First-principles data

gas-phase ligand exchange MoO2(acac)2 + AlCl3 → MoO2(acac)Cl + Al(acac)Cl2, acac: acetylacetonate by ωB97X-D3(BJ) => ΔS‡ for the singlet path at 298 K and a pressure of 1 bar, referenced to separated reactants -184.3 J/(mol K), zero-point contribution to the transition-state enthalpy relative to the separated reactants, singlet path 4.3 kJ/mol